First-principles data

r2SCAN with HSE06 band edges run on PtBi2/4H-SiC(0001) interface (remark: this method failed its lab check) finished: Schottky barrier Φn = 1.53 eV, Schottky barrier Φp = 1.61 eV
r2SCAN+rVV10 run on P21 HfZrO4(001) on Fm-3m TaC(100) (remark: an idealized interface; this method failed its lab check) finished: inverse interfacial capacitance density including ionic relaxation = 0.1 m²/F, ΔEOT (relaxed ions) = 0.0 Å
r2SCAN+rVV10 run on TaN(10-10) [P-62m]/Li3PO4(100) [Pnma] finished: closest atomic contact across the interface = 2.01 Å, interface dipole (ID) = 1.75 eV
r2SCAN+rVV10 run on Zn(0001) bonded to sinoite-type Si2N2O(110) finished: interface distance d_int = 2.15 Å
r2SCAN+rVV10 run on CsO(010) [Immm]/InP(111)B [F-43m] finished: work of separation per unit area = 0.74 J m-2, closest atomic contact across the interface = 2.11 Å, interface dipole (ID) = -1.65 eV
r2SCAN+rVV10 run on Nb(110) bonded to ZrO2(110) (polar orthorhombic hafnia type) finished: interface distance d_int = 1.51 Å
HSE06 run on AgInS2(103) [I-42d]/AgGaS2(103) [I-42d] interface (remark: not checked against measurements) finished: ΔEv (AgInS2 relative to AgGaS2) = 0.03 eV, ΔEc (AgInS2 relative to AgGaS2) = -0.79 eV
r2SCAN+rVV10 run on HfTe3(001) [P21/m]/CaTe(100) [Fm-3m] (remark: this method failed a lab check: work of separation) finished: work of separation per unit area = 0.31 J m-2